First-principles data

[r2SCAN+SOC] Hf3Rh6Zn2Ga (Immm) (remark: doubtful: it includes the strain energy of another functional's geometry): energy relative to the composition-weighted average of HfRh2Zn and HfRh2Ga in their Fm-3m forms = -3.797 meV per atom